We ran DFT-LDA on neutral antisite aluminum on the boron sublattice (site 1 of 3) in triclinic AlAs2B (space group P1) (24-atom simulation cell, with respect to the elemental phases) (remark: doubtful: it includes the strain energy of another functional's geometry) and found that its ΔEf is -0.99 eV.

We ran PET-OMat-S (machine-learned potential) on tetragonal CdGeRh4Zn2 (space group P4/mmm) and found that its volume per atom is 14.6 A^3/atom.

We ran DFT (PBEsol) on Y6As5Bi (space group C2/m) and found that its density of states within about 0.4 eV of the Fermi energy is 0.155 states/eV per atom, its Hill shear modulus is 48.72 GPa, its isotropic Young's modulus in the Voigt–Reuss–Hill (VRH) scheme is 120.9 GPa, its Hill-averaged Poisson ratio is 0.241, its longitudinal acoustic velocity (polycrystalline average) is 4.783 km/s and its polycrystalline transverse sound velocity is 2.794 km/s.

When Rb2KYF6 (space group P21/c) is calculated with HISS, the calculated largest energy gap near the Fermi level is 9.609 eV and the calculated electronic gap between occupied and empty levels is 9.609 eV.

We ran DFT (PBEsol) on bismuth incorporated on the antimony sublattice in orthorhombic Al2GaP2Sb (space group Imm2) (1 in every 5 substituted) and found that its substitution energy E_sub is 0.61 eV.

When the tetragonal GaO4Rh(100) surface (space group I4_1md) (9.5 Å thick) is calculated with HISS, the density of states within about 0.2 eV of the Fermi energy is 0.372 states/eV per atom.

We ran DFT (PBEsol) on the tetragonal InPtY2(110) surface (space group P4/mmm) (10.0 Å thick) and found that its density of states within about 0.2 eV of the Fermi energy is 0.677 states/eV per atom.

We ran DFT-LDA on nitrogen incorporated on the boron sublattice in tetragonal BIr4Mg2Sc2 (space group I4/mmm) (1 in every 4 substituted) and found that its density of states within about 0.4 eV of the Fermi energy is 0.266 states/eV per atom.

We ran PBEsol+D3 on Rb2InBr5 (space group P4/mmm) and found that its compression modulus is 18 GPa.

When platinum incorporated on the tantalum sublattice in tetragonal SiTa2 (space group I4/mcm) (1 in every 16 substituted) is calculated with BEEF-vdW (remark: doubtful: it includes the strain energy of another functional's geometry), the substitution energy E_sub is 0.49 eV.

We ran DFT (PBEsol) on a neutral tantalum-site vacancy (site 1 of 2) in monoclinic NbSi8Ta2W (space group P2/m) (24-atom simulation cell) and found that its density of states within about 0.4 eV of the Fermi energy is 0.335 states/eV per atom.

We ran DFT (PBEsol) on the (010) surface of Pb2CdSeTe2 (space group Imm2) (12.4 Å film) (remark: doubtful: the gap is so narrow that the bands may be crossed or inverted) and found that its calculated smallest valence-to-conduction band gap at the same k-point is 0.126 eV.

When orthorhombic CGe3 (space group Imm2) is calculated with HSE06 hybrid DFT, the density of states within about 0.2 eV of the Fermi energy is 0.123 states/eV per atom.

We ran r2SCAN meta-GGA on bismuth incorporated on the arsenic sublattice (4-fold site) in tetragonal As3Ca2MgRh4 (space group P-4m2) (1 in every 12 substituted) and found that its substitution energy E_sub is 0.23 eV.

We ran r2SCAN meta-GGA on the tetragonal Cu4Sn2Sr(101) surface (space group I4/mcm) (8.4 Å thick) and found that its density of states within about 0.2 eV of the Fermi energy is 0.377 states/eV per atom.

We ran r2SCAN+D3(BJ) on tetragonal LiO2RbZn (space group I-4m2) and found that its volume per atom is 13.7 A^3/atom.